Calculated properties

aqueous [TeO2F(OH)3]²⁻/[TeO2F(OH)]²⁻ couple (2 H⁺ and 2 e⁻ consumed, 2 H2O released) by ωB97M-V/SMD//B3LYP-D4 with 12 explicit outer waters plus a DLPNO-CCSD(T) correction found without them (remark: the method's mean absolute error on like measurements is 0.08 V) -> standard reduction potential vs SHE 1.03 V
α-quartz SiO2 (P3_221), Hf-Hf pair (Hf(Si)–Hf(Si)), charge -1, spin 1/2, about C1 symmetry, nucleus: Hf with 4 O at 1.95 to 1.98 Å, part of the defect and with the most spin by HSE06 -> net spin on the atom (in its Voronoi cell) 0.392 electrons, net s spin on the atom (in its PAW sphere) 0.011 electrons, net p spin on the atom (in its PAW sphere) 0.008 electrons, net d spin on the atom (in its PAW sphere) 0.215 electrons
O vacancy with added NH near the interface of amorphous SiO2 on amorphous InGaZnO4, 6.4 Å deep in a-InGaZnO4, measured from interface 1 by r²SCAN (remark: one site in one model; the passivant doesn't stay bonded at the defect; this method missed its lab check) -> O-H bond length (charge state +6) 0.996 Å, harmonic O-H stretch wavenumber (charge state +6) 3065 cm-1, anharmonic O-H stretch wavenumber (charge state +6) 2653 cm-1, harmonic O-D stretch wavenumber (charge state +6) 2232 cm-1, anharmonic O-D stretch wavenumber (charge state +6) 2020 cm-1
the reaction MoF6* + Si(CH3)3* → MoF5* + SiF(CH3)3* on Mo(110) by harmonic transition-state theory on optB88-vdW//rev-vdW-DF2 (remark: the same calculation in rev-vdW-DF2 missed its lab check on barriers; an adsorbed state has a lower form, perhaps behind a barrier; a lower minimum lies just before the saddle; only an estimate, as no saddle converged; further bonds break past the saddle) -> log10 of the forward rate constant in s⁻¹ (200 °C, per site at unit coverages) 10.7, log10 of the forward rate constant in s⁻¹ (300 °C, per site at unit coverages) 10.9, log10 of the forward rate constant in s⁻¹ (400 °C, per site at unit coverages) 11.1
Hf1 O4 Si1 (I4_1/amd), P-Ti pair (P(Si)–Ti(Hf)), charge 0, C2v symmetry, local vibrational mode: the 2nd highest of 2 by HSE06 at r2SCAN's lattice (remark: its lab check passed, but had no case like this; may lie within the host's longitudinal optical band) -> harmonic wavenumber 1143 cm-1
formation of 2 NH2* from N2H4* on Rh(211) with acac preadsorbed at an areal density of 1.7 nm⁻², 1.78 nm² cell, acac: acetylacetonate by harmonic transition-state theory on rev-vdW-DF2 (remark: this method missed its lab check on clean surfaces' barriers) -> log10 of the forward rate constant in s⁻¹ (200 °C) 9.9, log10 of the forward rate constant in s⁻¹ (300 °C) 10.7, log10 of the forward rate constant in s⁻¹ (400 °C) 11.2, log10 of the backward rate constant in s⁻¹ (300 °C, per site at unit coverages) -7.6
a-InGaZnO4 surface at a coverage of 6.9 OH/nm², band of the bend of OH bonded to Ga and In (mixed with the bend of OH bonded to two Zn; the lower in wavenumber of 2 such; one mode per cell) at the reacting site before the step O-SiH3* + H2O → O-SiH2(OH)* + H2 (earlier: SiH3(NiPr2) binds at O-H and loses NiPr2 as HNiPr2), supercell cross-section 1.2 nm² by rev-vdW-DF2 (remark: not checked against measurements; one small patch, and a learned potential made the glass) -> infrared intensity (per cell, field normal to the surface) 2.4 km/mol
Si0.5Ge0.5 (100) (2×1) dimer-reconstructed surface, one H per dimer atom, with 1.6 extra O/nm², recoil ejection of SiHO from the surface, 10.34 eV recoil along the outward surface normal applied to SiHO as a unit, bridging ligands included, 2 Si-Ge and 1 O-Si surface bonds, Si 1.36 Å beneath the topmost atom, 1.22 nm² supercell, T = 0 K, single MD trajectory by r2SCAN molecular dynamics -> rise of the SiHO (at 8.19 fs) 0.530 Å, rise of the SiHO (at 17.11 fs) 1.02 Å, rise of the SiHO (at 29.11 fs) 1.55 Å, rise of the SiHO (at 42.61 fs) 2.05 Å, rise of the SiHO (at 57.61 fs) 2.53 Å, rise of the SiHO (at 74.11 fs) 3.00 Å
(Na, Y) co-doped layered hexagonal ZnO with 16.7% Na and 16.7% Y on the cation sites, layers held flat, no applied stress, one SQS realization with cell contents Zn32Na8Y8O48 by LDA (remark: not checked against measurements) -> energy relative to the wurtzite phase 39.4 meV per formula unit
surface reaction NbF5_ad → NbF4_ad + F_ad on Si-terminated NbSi2(10-12) in the presence of 9.8 coadsorbed H per nm², cell cross-section 1.53 nm^2 by r2SCAN+rVV10//rev-vdW-DF2 (remark: the same calculation in rev-vdW-DF2 missed its lab check on clean surfaces' barriers; the layer rearranges into a higher form than its reference, and a lower one may exist; it binds differently on the clean surface) -> energy of the transition state less that on the clean surface, both relative to the gas 0.75 eV
amorphous Ga-Zn oxide (Ga:Zn = 2:1), Ga atom (bonded to 4 O; 3.57 Å from the defect) at an O vacancy (charge +2; the missing O was bonded to 2 Ga and 1 Zn; nearest metals Ga at 1.9 Å, Ga at 2.2 Å, Zn at 2.5 Å, Ga at 3.4 Å and Ga at 3.5 Å) by HSE06 on r2SCAN geometries (remark: such values missed their lab check; a learned potential made the glass; the sign means little, as η is near 1) -> quadrupole coupling C_Q of ⁷¹Ga -8.5 MHz
short-circuited TiN(111)/Al0.67Sc0.33N(0001)/TiN(111) capacitor with a wurtzite film and Ti-terminated electrodes, 8 cation planes thick, ordered alloy with zigzag chains of the rarer cation, rock-salt TiN strained to fit the film, abrupt single-domain model, polarized from bottom to top, with one added H atom in the layer of cation plane 5 from the bottom, one per 55 Å², neutral cell, planes counted from the interface that the polarization points away from by r2SCAN+rVV10 (remark: not checked against measurements; the electrode is strained by up to 5.6%) -> density of states at the Fermi level in cation plane 7 0.0049 per eV per cation, density of states at the Fermi level in cation plane 8 0.016 per eV per cation
Pd3Be intermetallic (Cmcm), (011)-oriented single crystal, current in the (011) plane at 90° to [100], completely diffuse boundary scattering at the surfaces by r2SCAN + a Boltzmann size-effect model (remark: not checked against measurements; its bulk resistivity comes from a calculation that missed its lab check) -> square-wire resistivity at 295 K (5 nm wide) 35.3 μΩ cm, square-wire resistivity at 295 K (10 nm wide) 20.5 μΩ cm, square-wire resistivity at 295 K (20 nm wide) 13.1 μΩ cm
a shorted capacitor of wurtzite Al0.67Sc0.33N (0001) between Au(001) electrodes, 8 cation planes thick, ordered alloy with zigzag chains of the rarer cation, fcc Au strained to fit the film, abrupt single-domain model by r2SCAN+rVV10 (remark: this method missed its lab check; includes any change in the interface's bonding) -> change in the electron barrier on polarization switching (pointing away from the electrode minus toward it) 0.61 eV, effective screening length 0.027 Å
PtAl2 (Fm-3m), Sb migration by the vacancy mechanism, on Al's site, paired with a vacancy of Al, rich limits set by the pure elements or spontaneous vacancies, ignoring other compounds by optB86b-vdW on r2SCAN geometries (remark: the same calculation in r2SCAN missed its lab check; diffusion in real samples may be far faster) -> activation energy of diffusion with equilibrium vacancies (Pt-rich) 1.86 eV, activation energy of diffusion with equilibrium vacancies (Al-rich) 3.18 eV
amorphous In-Ga oxide (In:Ga = 3:1), O atom (bonded to 4 In; 3.04 Å from the defect) at an O vacancy (charge 0; the missing O was bonded to 4 In; nearest metals In at 1.5 Å, In at 2.2 Å, In at 2.2 Å, In at 2.5 Å and In at 3.7 Å) by r²SCAN (remark: not checked against measurements; a learned potential made the glass; with the core hole its sign may differ) -> initial-state O 1s binding-energy shift (relative to its element's mean in the defect-free film) 0.69 eV, initial-state O 1s binding-energy shift (relative to the same atom without the defect) 0.26 eV
bare β-Si3N4(0001), C atom (bonded to 3 H and N; one of 6 alike) of intact adsorbed HfCp(NMe2)3, coverage 0.67 per nm² by r2SCAN+rVV10 (remark: the surface is metastable, as it has a lower form; partly dissociated, with a bond stretched by over 18%; at best metastable, as a reacted form is lower) -> shortest bond length C-H 1.08 Å, longest bond length C-H 1.10 Å, bond length C-N 1.45 Å, height above the adsorbate-free surface's top heavy atom 4.2 Å
the transition state of the gas-phase protolysis Ir(MeCp)(cod) + N2H4 → Ir(NH2NH)(cod) + MeCpH, singlet path; MeCpH: 1-methylcyclopentadiene, cod: 1,5-cyclooctadiene by ωB97X-D3(BJ) -> Ir-C distance (breaking bond) 2.28 Å, Ir-C Mayer bond order (breaking bond) 0.91, H-N distance (breaking bond) 1.58 Å, H-N Mayer bond order (breaking bond) 0.20, Ir-N distance (forming bond) 2.05 Å, Ir-N Mayer bond order (forming bond) 0.74
bare anatase TiO2(101), Mo atom (bonded to 6 F, and to O of the surface) of intact adsorbed MoF6, coverage 0.86 per nm² by PBEsol ΔSCF on r2SCAN+rVV10 geometries (remark: its lab check passed, but had no case like this; its calibration, in a metal, may not carry over; at best metastable, as a reacted form is lower; less sure, as electrons probably drifted into a level that the hole pulls down; functionals disagree widely; less sure for a transition metal in a compound) -> core-level Mo 3d5/2 binding energy (from the vacuum level of the adsorbate-free surface, calibrated to one measured line) 239.67 eV
hydrolysis of the Si–O bond in the SiO2 cluster model Si(OSiH3)F2-OSiH3 by H2O in aqueous solution, pure water, 2 explicit water molecules added, via the associative pathway by r2SCAN-D4/SMD//B3LYP-D4 (remark: this method missed its lab check) -> Gibbs energy barrier at 25 °C (largest rise from the reactants or any minimum reached first) 48.8 kJ/mol, log10 of the Eyring rate per bond in s⁻¹ (25 °C, in pure water) 4.2
Ir(acac)2* + O* → Ir(acac)* + CH3C(O)2CHC(CH3)O* on Ir(100), acac: acetylacetonate by r2SCAN+rVV10//rev-vdW-DF2 (remark: this method puts whole depositions too far uphill) -> reaction energy (each species adsorbed separately) -0.13 eV
F out-diffusion at the Si-terminated hexagonal MoSi2(10-11) surface, 9.8 at./nm² of adsorbed F (7 per simulation cell), weakest-bound atom migrating from the deeper (2.15–4.3 Å) to the shallower (≤ 2.15 Å) subsurface region, most stable site in each, others as surface spectators by RPBE on rescaled rev-vdW-DF2 geometries (remark: not checked against measurements; metastable, as a structure with a displaced host atom lies lower) -> overall barrier (without zero-point energy) 0.52 eV
initially bare Pd(111), after adsorbing 1.3 Cl per nm², reaction Cl(g) → Cl(surface), 0.79 nm² cell by r2SCAN+rVV10 (remark: this method missed its lab check; its electronic state is in doubt; r2SCAN+rVV10's magnetism here may be an artefact) -> mean reaction energy (from zero up to this coverage) -3.43 eV
interstitial H in amorphous In-Si oxide (In:Si = 14:1), mean over sites, Fermi level at the conduction band minimum, against ½H2 by HSE06 (remark: a learned potential made the glass; not checked against measurements) -> formation energy (charge +1) -1.26 eV, formation energy (charge -1, counting only the hydride at -1) 1.59 eV
adsorbed Pt(CO)2 on Pt(111) by rev-vdW-DF2 (remark: this method missed its lab check) -> formation energy (against Pt(s), CH4(g), H2O(g) and H2(g)) 2.76 eV
O4 Si1 Zr1 (I4_1/amd), substitutional Cr on the Si site (Cr(Si)) by HSE06 (remark: less sure for a partly filled d or f shell; the host's gap may be too narrow; this method missed its lab check) -> transition level above valence band (+2/+1) 1.19 eV, transition level below conduction band (+2/+1) 5.27 eV, transition level above valence band (+1/0) 1.93 eV, transition level below conduction band (+1/0) 4.53 eV, transition level above valence band (0/-1) 3.76 eV, transition level below conduction band (0/-1) 2.70 eV
free monolayer of h-BN, one impact of a neutral 5 eV F atom, normal incidence on a 0 K slab, aimed 0.1 Å off the highest B, the path missing an B at the top by 0.10 Å and an N at the top by 1.38 Å, z measured downward from the host's highest atom, negative above it by r2SCAN molecular dynamics (remark: one trajectory, not a mean) -> gain in potential energy (at 76.8 fs) 1.61 eV, gain in potential energy (at 118.8 fs) 2.58 eV
bare (111)-oriented nickel surface, ordered monolayer of the carboxylic acid C12H25NO2 (R-COOH → RCOO* + ½ H2, R = 11-aminoundecyl) by optB88-vdW on rev-vdW-DF2 geometries (remark: not checked against measurements; a small difference, which magnifies errors) -> reaction energy per added molecule (on going from 3.85 to 4.81 per nm², negative if favourable) -2.6 eV, reaction energy per added molecule (on going from 4.81 to 5.50 per nm², negative if favourable) -2.0 eV
β-Ga2O3 (C2/m), S on O's site next to Zn on Ga's site, charge 0, spin 1/2, on the Ga site with 4 O at a mean 1.84 Å and the O site with 3 Ga at a mean 1.91 Å, about Cs symmetry by r2SCAN on HSE06 geometries (remark: this charge is never the stable one) -> net spin on all the Ga atoms -0.01 electrons, net spin on all the O atoms 0.31 electrons, net spin on all the S atoms 0.67 electrons, net spin on all the Zn atoms 0.03 electrons
atomic boron occupying a subsurface interstice of aluminum/ruthenium-terminated RuAl(110), most stable subsurface site within 2.15 Å of the surface, 1.3 B per nm² by rev-vdW-DF2 -> vibrational frequency of B in the fixed host (lowest of three modes) 537 cm⁻¹, vibrational frequency of B in the fixed host (middle of three modes) 554 cm⁻¹, vibrational frequency of B in the fixed host (highest of three modes) 672 cm⁻¹
Al on Si's site with added H near the interface of nitrided SiO2 on the polar faces of 4H-SiC, 0.5 Å deep on the 4H-SiC side of interface 1, nitrided SiO2/Si-face 4H-SiC(0001) by HISS (remark: one site in one model; its depth differs with its charge; not checked against measurements) -> binding energy (positive if bound) relative to a free H atom (charge 0 before and after) 4.69 eV, binding energy (positive if bound) relative to a free H atom (Fermi level at the VBM of 4H-SiC) 4.69 eV, binding energy (positive if bound) relative to a free H atom (Fermi level at mid-gap of 4H-SiC) 3.22 eV
polar orthorhombic ZrO2 (space group 29) with cation-site Ga at 12.5% and compensating O vacancies on 3.12% of the O sublattice, +2% biaxial strain relative to the polar phase's (001) plane, lowest-energy orientation for this phase, one Zr28Ga4O62 SQS cell by LDA (remark: not checked against measurements; the best-oriented polar phase is strongly distorted) -> energy relative to the monoclinic film 24.6 meV per formula unit